orthorhombic Sc3ZrSi8 in Pmm2 was studied in DFT-r2SCAN, where its intraband plasma frequency equals 4.48 eV, its Fermi velocity vF (rms) equals 6.56 ×10⁵ m/s, its ρλ equals 17.1 ×10⁻¹⁶ Ω m², its minimum plasma frequency equals 2.57 eV, its largest intraband plasma frequency equals 5.29 eV and its product of bulk resistivity and mean free path (ρ0λ) along the optimal axis equals 12.5 ×10⁻¹⁶ Ω m².
Within DFT-r2SCAN, RhRuO4 in I41md is found to have an intraband plasma frequency of 2.24 eV, a Fermi velocity vF (rms) of 2.29 ×10⁵ m/s, a ρλ of 25.4 ×10⁻¹⁶ Ω m², a minimum plasma frequency of 1.71 eV, a largest intraband plasma frequency of 2.46 eV and a product of bulk resistivity and mean free path (ρ0λ) along the optimal axis of 22.9 ×10⁻¹⁶ Ω m².
Within DFT-r2SCAN, orthorhombic Pt2AlO6 in Pnnm is found to have an intraband plasma frequency of 1.47 eV, a Fermi velocity vF (rms) of 1.42 ×10⁵ m/s, a ρλ of 34.1 ×10⁻¹⁶ Ω m², a minimum plasma frequency of 1.39 eV, a largest intraband plasma frequency of 1.61 eV and a product of bulk resistivity and mean free path (ρ0λ) along the optimal axis of 28.0 ×10⁻¹⁶ Ω m².
orthorhombic Cs2OsP2 in Ibam was studied in r2SCAN+rVV10, where its intraband plasma frequency equals 2.18 eV, its Fermi velocity vF (rms) equals 3.21 ×10⁵ m/s, its ρλ equals 34.4 ×10⁻¹⁶ Ω m², its minimum plasma frequency equals 0.67 eV, its largest intraband plasma frequency equals 3.66 eV and its product of bulk resistivity and mean free path (ρ0λ) along the optimal axis equals 12.4 ×10⁻¹⁶ Ω m².
Within DFT-r2SCAN, Au14ZnIn in P4/mmm is found to have an intraband plasma frequency of 7.41 eV, a Fermi velocity vF (rms) of 11.4 ×10⁵ m/s, a ρλ of 10.5 ×10⁻¹⁶ Ω m², a minimum plasma frequency of 7.28 eV, a largest intraband plasma frequency of 7.48 eV and a product of bulk resistivity and mean free path (ρ0λ) along the optimal axis of 10.2 ×10⁻¹⁶ Ω m².
Within DFT-r2SCAN, orthorhombic NbPtGe in Pnma is found to have an intraband plasma frequency of 2.70 eV, a Fermi velocity vF (rms) of 2.85 ×10⁵ m/s, a ρλ of 20.8 ×10⁻¹⁶ Ω m², a minimum plasma frequency of 2.57 eV, a largest intraband plasma frequency of 2.82 eV and a product of bulk resistivity and mean free path (ρ0λ) along the optimal axis of 18.5 ×10⁻¹⁶ Ω m².
tetragonal MgMnGe in P4/nmm was studied in DFT-r2SCAN, where its intraband plasma frequency equals 1.87 eV, its Fermi velocity vF (rms) equals 2.85 ×10⁵ m/s, its ρλ equals 42.4 ×10⁻¹⁶ Ω m², its minimum plasma frequency equals 1.73 eV, its largest intraband plasma frequency equals 1.94 eV and its product of bulk resistivity and mean free path (ρ0λ) along the optimal axis equals 42.2 ×10⁻¹⁶ Ω m².
Within DFT-r2SCAN, monoclinic La3YS4 in C2/m is found to have an intraband plasma frequency of 5.12 eV, a Fermi velocity vF (rms) of 6.59 ×10⁵ m/s, a ρλ of 13.3 ×10⁻¹⁶ Ω m², a minimum plasma frequency of 4.89 eV, a largest intraband plasma frequency of 5.27 eV and a product of bulk resistivity and mean free path (ρ0λ) along the optimal axis of 12.6 ×10⁻¹⁶ Ω m².
hexagonal YSc6Hf2 in P-6m2 was studied in DFT-r2SCAN, where its intraband plasma frequency equals 2.34 eV, its Fermi velocity vF (rms) equals 2.74 ×10⁵ m/s, its ρλ equals 25.8 ×10⁻¹⁶ Ω m², its minimum plasma frequency equals 0.48 eV, its largest intraband plasma frequency equals 2.84 eV and its product of bulk resistivity and mean free path (ρ0λ) along the optimal axis equals 17.5 ×10⁻¹⁶ Ω m².
Within DFT-r2SCAN, Ru2GaGe in P4/mmm is found to have an intraband plasma frequency of 6.65 eV, a Fermi velocity vF (rms) of 6.76 ×10⁵ m/s, a ρλ of 9.27 ×10⁻¹⁶ Ω m², a minimum plasma frequency of 6.65 eV, a largest intraband plasma frequency of 6.66 eV and a product of bulk resistivity and mean free path (ρ0λ) along the optimal axis of 8.96 ×10⁻¹⁶ Ω m².
tetragonal AcAg4Cd2 in I4/mmm was studied in DFT-r2SCAN, where its intraband plasma frequency equals 5.00 eV, its Fermi velocity vF (rms) equals 6.58 ×10⁵ m/s, its ρλ equals 14.1 ×10⁻¹⁶ Ω m², its minimum plasma frequency equals 4.86 eV, its largest intraband plasma frequency equals 5.28 eV and its product of bulk resistivity and mean free path (ρ0λ) along the optimal axis equals 12.0 ×10⁻¹⁶ Ω m².
tetragonal LaYRh2B2N2 in P4mm was studied in DFT-r2SCAN, where its intraband plasma frequency equals 3.77 eV, its Fermi velocity vF (rms) equals 5.71 ×10⁵ m/s, its ρλ equals 21.2 ×10⁻¹⁶ Ω m², its minimum plasma frequency equals 3.68 eV, its largest intraband plasma frequency equals 3.82 eV and its product of bulk resistivity and mean free path (ρ0λ) along the optimal axis equals 20.0 ×10⁻¹⁶ Ω m².
Within DFT-r2SCAN, Ta2FeIr9 in P4/mmm is found to have an intraband plasma frequency of 4.56 eV, a Fermi velocity vF (rms) of 4.81 ×10⁵ m/s, a ρλ of 12.5 ×10⁻¹⁶ Ω m², a minimum plasma frequency of 3.37 eV, a largest intraband plasma frequency of 5.06 eV and a product of bulk resistivity and mean free path (ρ0λ) along the optimal axis of 10.0 ×10⁻¹⁶ Ω m².
hexagonal Y3IrGa3Ge2 in P-62m was studied in DFT-r2SCAN, where its intraband plasma frequency equals 2.94 eV, its Fermi velocity vF (rms) equals 5.33 ×10⁵ m/s, its ρλ equals 31.4 ×10⁻¹⁶ Ω m², its minimum plasma frequency equals 2.75 eV, its largest intraband plasma frequency equals 3.29 eV and its product of bulk resistivity and mean free path (ρ0λ) along the optimal axis equals 22.2 ×10⁻¹⁶ Ω m².
Within DFT-r2SCAN, tetragonal YIr2Al9 in I41/amd is found to have an intraband plasma frequency of 2.28 eV, a Fermi velocity vF (rms) of 2.97 ×10⁵ m/s, a ρλ of 31.7 ×10⁻¹⁶ Ω m², a minimum plasma frequency of 1.97 eV, a largest intraband plasma frequency of 2.81 eV and a product of bulk resistivity and mean free path (ρ0λ) along the optimal axis of 21.5 ×10⁻¹⁶ Ω m².
monoclinic Fe3Ge4 in C2/m was studied in DFT-r2SCAN, where its intraband plasma frequency equals 2.55 eV, its Fermi velocity vF (rms) equals 3.23 ×10⁵ m/s, its ρλ equals 26.7 ×10⁻¹⁶ Ω m², its minimum plasma frequency equals 1.61 eV, its largest intraband plasma frequency equals 3.35 eV and its product of bulk resistivity and mean free path (ρ0λ) along the optimal axis equals 16.6 ×10⁻¹⁶ Ω m².
tetragonal Sr2PtZn4Ga3 in P-4m2 was studied in DFT-r2SCAN, where its intraband plasma frequency equals 4.96 eV, its Fermi velocity vF (rms) equals 7.44 ×10⁵ m/s, its ρλ equals 15.4 ×10⁻¹⁶ Ω m², its minimum plasma frequency equals 3.38 eV, its largest intraband plasma frequency equals 5.58 eV and its product of bulk resistivity and mean free path (ρ0λ) along the optimal axis equals 12.2 ×10⁻¹⁶ Ω m².
tetragonal Zr3Tc2Cu in P4/mmm was studied in DFT-r2SCAN, where its intraband plasma frequency equals 4.97 eV, its Fermi velocity vF (rms) equals 4.74 ×10⁵ m/s, its ρλ equals 10.0 ×10⁻¹⁶ Ω m², its minimum plasma frequency equals 4.71 eV, its largest intraband plasma frequency equals 5.47 eV and its product of bulk resistivity and mean free path (ρ0λ) along the optimal axis equals 8.58 ×10⁻¹⁶ Ω m².
cubic SrAu4Bi in F-43m was studied in DFT-r2SCAN, where its intraband plasma frequency equals 3.78 eV, its Fermi velocity vF (rms) equals 6.07 ×10⁵ m/s and its ρλ equals 21.6 ×10⁻¹⁶ Ω m².
Within DFT-r2SCAN, ZrRh4Zn2In in P4/mmm is found to have an intraband plasma frequency of 3.65 eV, a Fermi velocity vF (rms) of 6.20 ×10⁵ m/s, a ρλ of 25.5 ×10⁻¹⁶ Ω m², a minimum plasma frequency of 3.57 eV, a largest intraband plasma frequency of 3.82 eV and a product of bulk resistivity and mean free path (ρ0λ) along the optimal axis of 23.1 ×10⁻¹⁶ Ω m².
Sc2MnGa3 in Fmmm was studied in DFT-r2SCAN, where its intraband plasma frequency equals 2.28 eV, its Fermi velocity vF (rms) equals 2.75 ×10⁵ m/s, its ρλ equals 28.1 ×10⁻¹⁶ Ω m², its minimum plasma frequency equals 1.67 eV, its largest intraband plasma frequency equals 2.99 eV and its product of bulk resistivity and mean free path (ρ0λ) along the optimal axis equals 17.8 ×10⁻¹⁶ Ω m².
Within r2SCAN+rVV10, K3Ag2SnCl9 in P-3m1 is found to have an intraband plasma frequency of 0.29 eV, a Fermi velocity vF (rms) of 2.03 ×10⁵ m/s, a minimum plasma frequency of 0.25 eV and a largest intraband plasma frequency of 0.31 eV.
Within DFT-r2SCAN, L21 ScPt2Sn is found to have an intraband plasma frequency of 6.03 eV, a Fermi velocity vF (rms) of 7.24 ×10⁵ m/s and a ρλ of 10.1 ×10⁻¹⁶ Ω m².
cubic RhGaGe in F-43m was studied in DFT-r2SCAN, where its intraband plasma frequency equals 7.43 eV, its Fermi velocity vF (rms) equals 8.00 ×10⁵ m/s and its ρλ equals 7.46 ×10⁻¹⁶ Ω m².
Within DFT-r2SCAN, tetragonal CoPtCu in P4/nmm is found to have an intraband plasma frequency of 6.60 eV, a Fermi velocity vF (rms) of 6.32 ×10⁵ m/s, a ρλ of 8.18 ×10⁻¹⁶ Ω m², a minimum plasma frequency of 5.86 eV, a largest intraband plasma frequency of 6.94 eV and a product of bulk resistivity and mean free path (ρ0λ) along the optimal axis of 6.89 ×10⁻¹⁶ Ω m².
Within DFT-r2SCAN, Nb2W5Mo5 in C2/m is found to have an intraband plasma frequency of 6.69 eV, a Fermi velocity vF (rms) of 8.21 ×10⁵ m/s, a ρλ of 9.44 ×10⁻¹⁶ Ω m², a minimum plasma frequency of 6.57 eV, a largest intraband plasma frequency of 6.78 eV and a product of bulk resistivity and mean free path (ρ0λ) along the optimal axis of 9.20 ×10⁻¹⁶ Ω m².
Within DFT-r2SCAN, cubic Zr3Al in Pm-3n is found to have an intraband plasma frequency of 3.49 eV, a Fermi velocity vF (rms) of 3.37 ×10⁵ m/s, a ρλ of 15.3 ×10⁻¹⁶ Ω m² and a charge-current spin polarization Pj of 14 %.
orthorhombic CaLaMn2O6 in Pmn21 was studied in r2SCAN+U, where its intraband plasma frequency equals 2.98 eV, its Fermi velocity vF (rms) equals 5.31 ×10⁵ m/s, its ρλ equals 31.1 ×10⁻¹⁶ Ω m², its minimum plasma frequency equals 2.88 eV, its largest intraband plasma frequency equals 3.04 eV and its product of bulk resistivity and mean free path (ρ0λ) along the optimal axis equals 30.2 ×10⁻¹⁶ Ω m².
Within DFT-r2SCAN, monoclinic Mg17Zn11Si in Cm is found to have an intraband plasma frequency of 3.67 eV, a Fermi velocity vF (rms) of 5.25 ×10⁵ m/s, a ρλ of 20.9 ×10⁻¹⁶ Ω m², a minimum plasma frequency of 3.53 eV, a largest intraband plasma frequency of 3.78 eV and a product of bulk resistivity and mean free path (ρ0λ) along the optimal axis of 19.6 ×10⁻¹⁶ Ω m².
Within DFT-r2SCAN, orthorhombic Sc3Rh in Pnma is found to have an intraband plasma frequency of 1.79 eV, a Fermi velocity vF (rms) of 1.79 ×10⁵ m/s, a ρλ of 29.9 ×10⁻¹⁶ Ω m², a minimum plasma frequency of 1.67 eV, a largest intraband plasma frequency of 2.00 eV and a product of bulk resistivity and mean free path (ρ0λ) along the optimal axis of 24.3 ×10⁻¹⁶ Ω m².
Within DFT-r2SCAN, monoclinic YMn3Ge2 in C2/m is found to have an intraband plasma frequency of 1.27 eV, a Fermi velocity vF (rms) of 1.19 ×10⁵ m/s, a ρλ of 41.3 ×10⁻¹⁶ Ω m², a minimum plasma frequency of 0.82 eV, a largest intraband plasma frequency of 1.79 eV and a product of bulk resistivity and mean free path (ρ0λ) along the optimal axis of 22.0 ×10⁻¹⁶ Ω m².
rhombohedral Sc4Ni2CuAg in R-3m was studied in DFT-r2SCAN, where its intraband plasma frequency equals 5.20 eV, its Fermi velocity vF (rms) equals 4.96 ×10⁵ m/s, its ρλ equals 9.39 ×10⁻¹⁶ Ω m², its minimum plasma frequency equals 5.17 eV, its largest intraband plasma frequency equals 5.25 eV and its product of bulk resistivity and mean free path (ρ0λ) along the optimal axis equals 9.35 ×10⁻¹⁶ Ω m².